crystal & symmetry & system & theory & remark & average Al–O bond length over 3 bonds to the defect Al [Å] \\
\hline
InGaZnO4 & P2/m & Al on Ga's site next to a vacancy of O, Ga and Zn ordered in rows, charge +2, C1 symmetry & RPBE at r²SCAN's lattice & the structure may be metastable in r2SCAN & 1.759 \\